Crystal  Theory  Remark  E<sub>m</sub>(V_W) along [1-10] [eV]  E<sub>m</sub>(V_W) along [11-4] [eV]
W self-diffusion along the Σ9 (221)[1-10] symmetric tilt grain boundary in bcc W  r²SCAN  this method missed its lab check  0.83  1.89